Computed values

[r2SCAN+rVV10] Cu₃Ni₂Pd₂ in R3m, no. 160: D(E) averaged from about 0.2 eV below to about 0.2 eV above EF = 0.727 states/eV per atom, spin polarization P close to the Fermi level = -49.27 %, max. atomic spin moment ms = 0.928 μ_B
[GGA-PBEsol] BV₂ in I4/mcm, no. 140: D(E) averaged from about 0.2 eV below to about 0.2 eV above EF = 0.615 states/eV per atom
[HSE06] V6AgAu in Pm-3: D(E) averaged from about 0.2 eV below to about 0.2 eV above EF = 0.668 states/eV per atom
[GGA-PBEsol] Ti5W4 in P-3m1: D(E) averaged from about 0.2 eV below to about 0.2 eV above EF = 1.406 states/eV per atom
[r²SCAN] FeRhZr₂ in P4/mmm, no. 123: D(E) averaged from about 0.2 eV below to about 0.2 eV above EF = 0.579 states/eV per atom, mean magnitude of the group velocity on the Fermi surface = 4.214 10⁵ m/s, spin polarization P close to the Fermi level = 37.59 %, max. atomic spin moment ms = 1.766 μ_B, energy per atom referenced to the Cmmm structure = -12.26 meV/atom
[HSE06] CeNiSi in I4₁md, no. 109: D(E) averaged from about 0.2 eV below to about 0.2 eV above EF = 0.674 states/eV per atom
[vdW-DF2] ordered Sn₀.₅Ge₀.₅ in C2/m, no. 12: D(E) averaged from about 0.2 eV below to about 0.2 eV above EF = 0.041 states/eV per atom
[r²SCAN] ScTe in P6₃/mmc, no. 194: D(E) averaged from about 0.2 eV below to about 0.2 eV above EF = 0.596 states/eV per atom
[LDA] CrNi3 in Pmmn: D(E) averaged from about 0.2 eV below to about 0.2 eV above EF = 1.139 states/eV per atom, max. atomic spin moment ms = 0.006 μ_B
[MS-PBEl] NiAs-type CrS, at the lattice parameters of TiS: D(E) averaged from about 0.2 eV below to about 0.2 eV above EF = 0.655 states/eV per atom, mean magnitude of the group velocity on the Fermi surface = 3.747 10⁵ m/s, spin polarization P close to the Fermi level = -2.52 %, max. atomic spin moment ms = 3.293 μ_B; vs experiment: unstrained CrS (monoclinic, C2/c): ordered moment = 3.4 μB (for Cr, neutron diffraction)
[rMS-RPBEl] Co₇Fe in Fm3̄m, no. 225: D(E) averaged from about 0.2 eV below to about 0.2 eV above EF = 0.567 states/eV per atom, spin polarization P close to the Fermi level = -56.98 %, max. atomic spin moment ms = 2.784 μ_B
[r²SCAN] NbNi₇ in Fm3̄m, no. 225: D(E) averaged from about 0.2 eV below to about 0.2 eV above EF = 0.883 states/eV per atom, spin polarization P close to the Fermi level = -74.60 %, max. atomic spin moment ms = 0.974 μ_B
[vdW-DF-C09] La2SbBr2 in P-3m1: D(E) averaged from about 0.2 eV below to about 0.2 eV above EF = 0.395 states/eV per atom
[r²SCAN] YbPt5 in Cm, +1% biaxial strain in the (001) plane: D(E) averaged from about 0.2 eV below to about 0.2 eV above EF = 0.784 states/eV per atom
[mBEEF] ordered Hf₁.₅Ti₀.₅Pt₃ in Amm2, no. 38, (001) plane strained biaxially by +1%, remaining dimensions unchanged: D(E) averaged from about 0.2 eV below to about 0.2 eV above EF = 0.479 states/eV per atom
[LDA] 1T-TaTe2 in P-3m1: D(E) averaged from about 0.2 eV below to about 0.2 eV above EF = 0.584 states/eV per atom, mean magnitude of the group velocity on the Fermi surface = 5.361 10⁵ m/s
[optB88-vdW] CoFe in Pnma, no. 62: D(E) averaged from about 0.2 eV below to about 0.2 eV above EF = 1.223 states/eV per atom, spin polarization P close to the Fermi level = -34.25 %, max. atomic spin moment ms = 2.478 μ_B; vs experiment: CoFe (Pm-3m): ordered moment = 2.9 μB (for Fe, ordered alloy, neutron diffraction and magnetometer)
[r²SCAN] CGe₂Ni₂Y₂ in C2/m, no. 12: D(E) averaged from about 0.2 eV below to about 0.2 eV above EF = 0.600 states/eV per atom
[optPBE-vdW] IrNbV₄ in F4̄3m, no. 216, at the lattice parameters of NbV₄Co: D(E) averaged from about 0.2 eV below to about 0.2 eV above EF = 1.325 states/eV per atom
[MS0] AgAuNa₂Se₂ in P6̄m2, no. 187, at the lattice parameters of Na₂AgAuTe₂: D(E) averaged from about 0.2 eV below to about 0.2 eV above EF = 0.072 states/eV per atom
[r²SCAN] MgSc2Rh in P4/mmm (remark: doubtful): D(E) averaged from about 0.2 eV below to about 0.2 eV above EF = 0.717 states/eV per atom, mean magnitude of the group velocity on the Fermi surface = 3.123 10⁵ m/s
[GGA-PBEsol] Ag7Ga2 in P-3m1, -1% uniaxial strain along [0001]: D(E) averaged from about 0.2 eV below to about 0.2 eV above EF = 0.274 states/eV per atom, strain energy per atom = 0.630 meV/atom, uniaxial stress (tension positive) = -1.106 GPa
[GGA-PBEsol] SeZn in P6₃/mmc, no. 194: D(E) averaged from about 0.2 eV below to about 0.2 eV above EF = 0.157 states/eV per atom, mean magnitude of the group velocity on the Fermi surface = 3.526 10⁵ m/s
[r2SCAN+rVV10] Ir₃Si in I4/mcm, no. 140: D(E) averaged from about 0.2 eV below to about 0.2 eV above EF = 0.532 states/eV per atom
[GGA-PBEsol] FeMgPd₆ in P4/mmm, no. 123, +2% isotropic strain within the (001) plane: D(E) averaged from about 0.2 eV below to about 0.2 eV above EF = 0.886 states/eV per atom, spin polarization P close to the Fermi level = -8.96 %, max. atomic spin moment ms = 3.196 μ_B, MAE (positive for easy axis) = -0.021 meV/atom, MAE per unit volume (positive for easy-axis anisotropy) = -0.228 MJ/m³, μ_orb of the most magnetic element = 0.058 μ_B
[LDA] GeS₃Sn in P3̄1m, no. 162: D(E) averaged from about 0.2 eV below to about 0.2 eV above EF = 0.397 states/eV per atom
[r²SCAN] Ag₃Ni₄W in I4/mmm, no. 139: D(E) averaged from about 0.2 eV below to about 0.2 eV above EF = 0.568 states/eV per atom, Voigt–Reuss–Hill shear modulus = 64.96 GPa, Hill Young's modulus EH = 172.9 GPa, C11 = 241.8 GPa, C12 = 131.2 GPa, C13 = 147.5 GPa
[WC] Au₂CuSb in P4/mmm, no. 123, at the lattice parameters of Au₂CuBi (remark: doubtful): D(E) averaged from about 0.2 eV below to about 0.2 eV above EF = 0.283 states/eV per atom
[r2SCAN+rVV10] NiO₂ in P4₂/mnm, no. 136 (remark: doubtful): D(E) averaged from about 0.2 eV below to about 0.2 eV above EF = 0.704 states/eV per atom
[WC] Co₃Ge₄La₂Ru in P4̄m2, no. 115: D(E) averaged from about 0.2 eV below to about 0.2 eV above EF = 0.642 states/eV per atom, spin polarization P close to the Fermi level = 16.02 %, max. atomic spin moment ms = 0.587 μ_B
[r²SCAN] PbSnTe₃Zn in Imm2, no. 44: D(E) averaged from about 0.2 eV below to about 0.2 eV above EF = 0.113 states/eV per atom
[MS-B86bl] C₂GePTi₄ in P6̄m2, no. 187, [112̄0] axis strained uniaxially by -1%: D(E) averaged from about 0.2 eV below to about 0.2 eV above EF = 0.373 states/eV per atom